Q: What does PBEsol give for Cd3MgSe3Te (P3m1) (+0.5% uniaxial strain along [11-20])?
A: The average volume per atom is 29 Å3/atom.

Task: estimate the PBEsol result for hexagonal Al₂Ta (P6/mmm).
Answer: electronic DOS in a window of about ±0.2 eV centered on the Fermi energy 0.647 states/eV per atom and average band velocity magnitude at EF 4.132 10⁵ m/s

Task: estimate the optB88-vdW result for trigonal In₃GaAl₂N₆ (P3m1).
Answer: me* 0.10 m0

Task: estimate the MACE-MPA-0+D3(BJ) (machine-learned potential) result for monoclinic ordered Sn₀.₅Si₀.₅O₂ (P2₁).
Answer: ΔHf -2.2 eV/atom

Task: estimate the PBE result for monoclinic TaNbO₅ (P2₁/m).
Answer: shortest Ta–neighbor distance in the first coordination shell 1.844 angstrom and maximum distance from Ta to its first-shell neighbors 2.219 angstrom

Task: estimate the PET-MAD-S 1.6 (machine-learned potential) result for hexagonal KHfPBr₂ (P6̄m2).
Answer: modulus of rigidity (Hill average) 10.57 GPa, Hill-averaged Young's modulus 29.24 GPa, C11 66.51 GPa, C12 61.09 GPa, C13 16.46 GPa and C33 66.35 GPa

Q: What does HSE06@PBE give for trigonal Pb₂Bi₂Se₅ (P3̄m1) ((0001) biaxial strain, ε = -2%)?
A: The calculated Eg is 0.8 eV.

Q: What does PBEsol give for orthorhombic Fe₂CoNiB₂ (Pma2) ((001) biaxial strain, ε = +1%)?
A: The total magnetic moment per atom is 0.8 μB per atom.